Crystal & Case & Functional & Remark & Result \\
\hline
cubic yttrium(III) oxide & Bi-on-Y substitution, at the Y site with 6 O neighbors (average distance 2.28 Å), spin moment 1 μB in the -1 charge state and 0 μB in the -2 charge state, with the -1 charge state in a metastable structure & HSE06 & one charge is never the lowest (negative U); such values missed their lab check & E_rel (q = -1, from the q = -2 geometry) 1.11 eV; electron–phonon coupling strength (Huang–Rhys factor) in charge state -1, from the geometry of charge state -2 45; 1D effective phonon energy ħΩ, charge -1, -1/-2 CCD 20 meV; E_rel (q = -2, from the q = -1 geometry) 1.21 eV; electron–phonon coupling strength (Huang–Rhys factor) in charge state -2, from the geometry of charge state -1 48; 1D effective phonon energy ħΩ, charge -2, -1/-2 CCD 21 meV \\
Mo(N(CH3)2)4 adsorbed on Mo(110) precovered with 9.1 CO per nm² & supercell area of 1.75 nm² & RPBE//rev-vdW-DF2 & the same calculation in rev-vdW-DF2 missed its lab check on clean surfaces; an adsorbed state may be short-lived; it binds differently on the clean surface & weakening of adsorption relative to the clean surface (positive if weaker) 0.39 eV \\
clean β-Si3N4(0001) surface & C atom (in C4F5; bonded to F and 2 C; one of 2 alike) of reacted octafluorocyclobutane (split into C4F5 (on N and Si) and 3 × F (on Si)), coverage 0.67 × 10¹⁴ cm⁻² & r²SCAN on r²SCAN+rVV10 geometries & the surface is metastable, as it has a lower form; other products may be lower; less sure, as electrons probably drifted into a level that the hole pulls down & Bader charge on core-ionised C, counting the hole's positive charge -0.42 e; increase in the adsorbate's Bader electron population with the core hole (an overestimate of the charge transfer) 0.33 \\
breaking of the germanium–silicon bond of GeH(SiH3)2-SiH3, a cluster mimicking SiGe, by the F⁻ anion with the NH4⁺ cation in water & direct mechanism with no adduct intermediate, 3 additional explicit waters, preformed etchant complex at 1 mol/L & ωB97M-V/C-PCM//B3LYP-D4 & this method missed its lab check; the change with temperature is unreliable; ωB97M-V's barriers for Ge and SiGe are far above those from measured etch rates & log10 of the pseudo-first-order Eyring rate constant per bond in s⁻¹ at 80 °C and 1 mol/L preassociated etchant -14.8 \\
tetragonal (P42/nmc) ZrO2 with Lu on 6.25% of the cation sites and compensating vacancies on 1.56% of the O sites & clamped to the polar phase's (111) plane at -2% biaxial strain, in its own lowest orientation, one quasi-random Zr30Lu2O63 cell & HSE06 on r²SCAN+rVV10 geometries & not checked against measurements & E_HOMO − E_HOMO(polar Pca2_1 film), anion-aligned -0.09 eV; conduction band minimum relative to that of the polar Pca21 film (aligned at the anions) 0.71 eV \\
monoclinic zirconium oxide & Ge-on-Zr substitution, neutral defects at 1e20 cm⁻³ & r²SCAN + T-matrix and Boltzmann transport & this method missed its lab check; the host's anharmonic force constants fit less well than usual & average defect scattering rate of 1.5 THz phonons from mass contrast alone 0.021 ns⁻¹; average defect scattering rate of 2 THz phonons from mass contrast alone 0.069 ns⁻¹; average defect scattering rate of 3 THz phonons from mass contrast alone 0.49 ns⁻¹; average defect scattering rate of 4 THz phonons from mass contrast alone 1.8 ns⁻¹; average defect scattering rate of 6 THz phonons from mass contrast alone 5.7 ns⁻¹; average defect scattering rate of 8 THz phonons from mass contrast alone 6.2 ns⁻¹ \\
gaseous TaClBr4 & name: tetrabromochlorotantalum & binary-encounter-Bethe (BEB) theory on G0W0 levels//ωB97X-D3(BJ) & not checked against measurements & k_ion (Maxwellian electrons, kBT = 2 eV) 7.1e-16 m³/s; k_ion (Maxwellian electrons, kBT = 3 eV) 6.2e-15 m³/s; k_ion (Maxwellian electrons, kBT = 5 eV) 4e-14 m³/s; k_ion (Maxwellian electrons, kBT = 10 eV) 2e-13 m³/s \\
a shorted capacitor of wurtzite Al0.86Sc0.14N (0001) between MoSi2(110) electrodes & 8 cation planes thick, ordered alloy with zigzag chains of the rarer cation, tetragonal MoSi2 strained to fit the film, abrupt single-domain model & LDA on r²SCAN+rVV10 geometries & the same calculation in r2SCAN+rVV10 missed its lab check; the electrode is strained by up to 7.5%; an electrode reconstructed; includes any change in the interface's bonding & switching-induced shift of the electron injection barrier (P away from minus toward the electrode) -0.23 eV \\